Calculations on Cr2CO [R-3m] with DFT (LDA) (remark: not the ground state) yield a volume of 8.4 Å3/atom.

With DFT-PBE, we obtain for ordered In0.5Ga0.5Sb [P3m1] a volume of 33.7 Å3/atom.